Simulation summary

tetragonal Ti₂WB₂(100) surface in P4/mbm, #127, film thickness 12.0 Å
functional: r2SCAN+D3(BJ)-ATM
work function: 3.88 eV